Simulation summary

With HSE06 on r²SCAN+rVV10 geometries, we obtain for La-doped tetragonal (P42/nmc) Hf<sub>0.5</sub>Zr<sub>0.5</sub>O<sub>2</sub> with La on 12.5% of cation sites and compensating vacancies on 3.12% of O sites (stress-free, Hf<sub>14</sub>Zr<sub>14</sub>La<sub>4</sub>O<sub>62</sub> SQS supercell, one configuration) (remark: the same calculation in r2SCAN+rVV10 missed its lab check; the tetragonal cell is distorted, and is tetragonal only on average) a relative energy with respect to the ferroelectric Pca2_1 phase of -27.5 meV per formula unit.

With HSE06 on r²SCAN+rVV10 geometries, we obtain for antipolar orthorhombic (Pbca) Hf0.5Zr0.5O2 with Al on 12.5% of the cation sites and Ta on 12.5% of the cation sites (stress-free, one quasi-random Hf12Zr12Al4Ta4O64 cell) (remark: not checked against measurements) a relative energy with respect to the ferroelectric Pca2_1 phase of 37.3 meV per formula unit.